When S on O's site in InGaZnO4 (space group P2/m) (with its cations ordered, on the O site with 2 Ga + 2 Zn neighbours at a mean 1.99 Å, net spin 1 μB at charge +3 and 0 μB at charge +2, in a metastable form at charge +3) is calculated with HISS + one-dimensional multiphonon theory with HSE06 coupling (remark: one charge is never the lowest (negative U); an unsure charge correction; the repulsion is overstated; such values missed their lab check badly, and real capture can be far faster), the direct multiphonon capture cross-section at 300 K (hole capture at charge +2) is 2.8e-22 cm².
When Al-substituted 4H-SiC (P63mc, 2.78% of Si atoms replaced, dopant density 1.3×10²¹ cm⁻³) (neutral dopant in a periodic supercell, hexagonal site with 4 C neighbors, undoped r2SCAN lattice parameters, 3m site symmetry, without SOC) is calculated with HSE06 on r²SCAN geometries (remark: not checked against measurements; another form is close in energy, and other methods may prefer it), the band velocity relative to the undoped band's (corrected for the array's band folding, at the Fermi surface) is 0.98, the spectral weight kept by the unfolded band (at the Fermi surface) is 79 %, the share of the band on Al (at the Fermi surface) is 3.5 % and the share of the band on the replaced atom before doping (at the Fermi surface) is 0.7 %.
When the band of the antisymmetric deformation of CH3 bonded to C (2 modes per cell) at the reacting site after the step EtSH → SEt* + H* (EtSH dissociates at a bond to H) on pristine Ru(0001) (simulation cell of 1.0 nm²) is calculated with rev-vdW-DF2 (remark: such values missed their lab check in r2SCAN+rVV10; the product may have lower forms), the harmonic wavenumber (intensity-weighted mean) is 1435 cm-1.
We ran rev-vdW-DF2 on one ruthenium atom on an unsupported 1H-phase TaS2 monolayer with one sulfur vacancy on the upper side (remark: not checked against measurements) and found that its barrier to pass through the sheet from its deepest site is 2.16 eV.
We ran LAK ΔSCF on r²SCAN geometries on an O atom (neighbours Ga at 1.82 Å (which has 4 O), Ga at 1.87 Å (4 O), In at 2.15 Å (5 O)) in a-In–Ga–Zn–O with cation ratio In:Ga:Zn = 1:3:2 (defect-free, melt-quenched sample 7) (remark: not checked against measurements; a learned potential made the glass) and found that its core-level O 1s binding-energy shift (relative to its element's mean in the defect-free film) is 0.13 eV.
When O interstitial in amorphous In-Ga-O (In:Ga = 1:5) (at a site where it rests at charge 0 as a peroxide ion, with O bonded to Ga at 1.94 Å, Ga at 1.95 Å, and O bonded to Ga at 1.94 Å, Fermi level at the conduction band minimum, against ½O2) is calculated with HISS (remark: a learned potential made the glass; not checked against measurements, and a related check on crystals missed; one site in one model), the formation energy (charge 0) is 1.17 eV.
When the Kr + In system (two neutral atoms in free space) (μ < 0 if In is δ−, lowest-energy electronic solution found) is calculated with scalar-relativistic r²SCAN, the dipole moment (0.3 Å apart) is -1.65 D, the dipole moment (0.35 Å apart) is -3.13 D, the dipole moment (0.4 Å apart) is 2.98 D, the dipole moment (0.45 Å apart) is -3.67 D, the dipole moment (0.5 Å apart) is -2.17 D and the dipole moment (0.6 Å apart) is -2.35 D.
When gas-phase negative ion formation via e⁻ + SnCl2Br2 → SnClBr2⁻ + Cl is calculated with PBE0-D3(BJ)//ωB97X-D3(BJ) (remark: not checked against measurements), the thermochemical threshold energy at 0 K is -0.51 eV.
We ran LDA on r²SCAN+rVV10 geometries on a shorted capacitor of polar (Pca21) Hf0.5Zr0.5O2 (001) between Mo(110) electrodes (8 cation planes thick, ordered alloy, bcc Mo strained to fit the film, abrupt single-domain model, polarization counted from cubic fluorite, with Ta in place of all the outermost cations and 1/2 O added for each outermost cation at its top interface) (remark: not checked against measurements; such voltages were far off in lab checks, mostly with the wrong sign) and found that its built-in voltage (top electron barrier minus bottom, at zero displacement field) is 0.12 V.
We ran rev-vdW-DF2//r²SCAN+rVV10 on RuCp2 adsorbed on chlorinated rutile TiO2(110), with 2.6 terminal Cl and 2.6 bridging Cl per nm² (not dissociated, surface concentration 0.87E14 cm-2) (remark: not checked against measurements; the gap nearly closes, so it's sensitive to the cell and method; depends on the slab's thickness) and found that its adsorption energy (negative if bound) is -0.79 eV.
We ran PBEsol on rescaled r²SCAN geometries on a freestanding 0.46 nm thick membrane with (111) surface orientation, made of molybdenum (Mo) (space group Im-3m) (thickness 5 ML, temperature 300 K, current direction [10-1]) (remark: not checked against measurements; very sensitive to the Fermi level) and found that its ballistic conductance per width is 1.76 G₀/nm, its ballistic conductance per cross-sectional area is 0.302 ×10¹⁵ S/m², its ratio to the bulk's ballistic conductance per area is 0.244 and its ratio to the bulk's conductivity (at the same constant relaxation time) is 0.0861.
When Ti on Si's site next to a vacancy of N in beta-Si3N4 (space group P63/m) (charge -2, spin 1/2, on the N site with 3 Si at a mean 1.74 Å, about Cs symmetry, nucleus: N with 2 Si at 1.67 to 1.68 Å and 1 Ti at 2.00 Å, 2.0 Å from the atom with the most spin) is calculated with r²SCAN on HSE06 geometries (remark: in a test radical the isotropic part was over 25% off the all-electron value), the isotropic ¹⁴N hyperfine coupling a is -4.10 MHz and the axial ¹⁴N hyperfine coupling b (A∥ = a + 2b) is 0.69 MHz.
When a single Cu adatom on the W(110) surface whose outermost layer is one-quarter Ge is calculated with transition-state theory on r²SCAN+rVV10 (remark: not checked against measurements; the added element's arrangement is assumed), the rate per path of hopping in the easiest direction (25 °C) is 200 s⁻¹, the rate per path of hopping in the easiest direction (100 °C) is 20000 s⁻¹, the rate per path of hopping in the easiest direction (250 °C) is 3.8e+06 s⁻¹ and the rate per path of hopping in the easiest direction (400 °C) is 7.1e+07 s⁻¹.
When the reaction Si-N + H2O → Si-OH + H-N of one molecule with one Si-N bond in Si2N2O glass (one site picked for a low product, d(Si–N) = 1.87 Å, CN(attacked Si) = 1 O + 3 N, CN(leaving N) = 3 Si, ∠Si–N–Si = 89° and 153° to this bond) is calculated with transition-state theory on r²SCAN+rVV10 (remark: not checked against measurements; a learned potential made the glass; may be several orders of magnitude too high; the highest of 2 saddles; a higher saddle may lie on the way; no tunnelling or back reaction), the log10 of the rate constant in s⁻¹ (once the molecule is beside the bond, 25 °C) is -6.1 and the log10 of the rate per bond in s⁻¹ (in equilibrium with the gas at 1 bar, 25 °C) is -6.6.
When C in an interstitial position adjacent to F in an interstitial position in diamond cubic elemental silicon (most stable geometry for each charge state) is calculated with DD-r²SCAN, the transition level above valence band (0/-1) is 0.70 eV, the pressure coefficient of the transition level's height above the valence band (0/-1) is -11 meV/GPa and the pressure coefficient of the transition level's depth below the conduction band (0/-1) is -6 meV/GPa.
When the Br + W system (two neutral atoms in free space) (lowest electronic state found, relative to the separated-atom limit) is calculated with scalar-relativistic LDA (remark: not checked against measurements), the interaction energy (0.8 Å apart) is 524.7 eV, the interaction energy (0.9 Å apart) is 323.1 eV and the interaction energy (1 Å apart) is 202.9 eV.